Simulation summary

SbMnSe5 (P21/m)
functional: r2SCAN+rVV10
Sb-site bond length averaged over the 8 nearest neighbours: 3.056 Å